Simulation summary

When one impact of a neutral 25 eV Ar atom on clean (100) surface of silicon with buckled dimers in a p(2×2) arrangement (incident along the normal, on a line that passes 1.31 Å from Si 0.7 Å below the top and 0.90 Å from Si 1.4 Å below the top, slab at 0 K, at the moment of the greatest force on the projectile) is calculated with RPBE on r2SCAN geometries (remark: not checked against measurements; one trajectory, not a mean), the PE vs. resting slab + distant projectile is 10.91 eV.

We ran r2SCAN+rVV10 on r2SCAN geometries on one impact of a neutral 6.8 eV Xe atom on clean Pt(111) (incident at 30° from the normal, on a line that passes 1.34 Å from Pt at the top and 1.09 Å from Pt at the top, slab at 0 K, at the moment of the greatest force on the projectile) (remark: not checked against measurements; one trajectory, not a mean) and found that its PE vs. resting slab + distant projectile is 2.83 eV.

We ran r2SCAN+rVV10 on r2SCAN geometries on one impact of a neutral 25 eV F atom on bare W(110) (incident along the normal, aimed at a point 0.1 Å from the highest W atom, on a line that passes 0.10 Å from W at the top and 1.48 Å from W 2.1 Å below the top, slab at 0 K, at the moment of the greatest force on the projectile) (remark: not checked against measurements; the pseudopotentials make the closest collision's repulsion too high; one trajectory, not a mean) and found that its PE vs. resting slab + distant projectile is 22.83 eV.